NaLi$_2$Sb [P6$_3$mc] by DFT (LDA) → formation energy -0.6 eV per atom
BaNCSCl [P2$_1$/m], (010) face, 4.6 Å slab by optB86b-vdW → calculated smallest direct gap 4.127 eV
Ca$_4$Te$_3$Se [Pm$\bar{3}$m], neutral Se monovacancy, 32-atom supercell by revPBE → calculated gap between filled and empty levels 0.000 eV
AsSbSTe$_2$, neutral S monovacancy in a sheet, supercell of 35 atoms at an in-plane biaxial strain of +1.5%, chemical potentials of the pure elements by SevenNet-l3i5+D3(BJ) (machine-learned potential) → formation energy 0.7 eV
zincblende SnC [F$\bar{4}$3m], (110) face, 9.0 Å layer with hydrogen surface passivation by HSE06@PBE → ionization potential 5.0 eV
TiW$_2$ [P$\bar{3}$m1], (11$\bar{2}$0) face, 8.9 Å slab by DFT-PBEsol → density of states within about 0.2 eV of the Fermi level 1.065 states/eV per atom
TaMo [Cmmm], (100) face, 9.6 Å slab by DFT-PBE (remark: doubtful: it includes the strain energy of another functional's geometry) → surface energy 3.3 J/m²
hexagonal CdS, (10$\bar{1}$0) face, 14.6 Å slab by DFT-PBE → surface energy 0.3 J/m²